First-principles data

1. Σ81 (778)[1-10] symmetric tilt grain boundary in bcc Ta: r²SCAN (remark: a lower structure may exist; may depend on the cell's size) minimum Ta-Ta distance 2.59 Å